Computed values

LAK on r2SCAN geometries predicts that an O atom (bonded to 2 Ga and 1 Zn; 2.65 Å from the defect) at interstitial H (charge +1; as a hydroxyl; nearest metals Ga at 2.4 Å, In at 2.6 Å, Zn at 2.7 Å, Zn at 2.7 Å and Ga at 2.9 Å) in amorphous InGaZnO4 (cooled at 3 K/ps) (remark: such values missed their lab check; a learned potential made the glass) has a ¹⁷O C_Q of 4.39 MHz.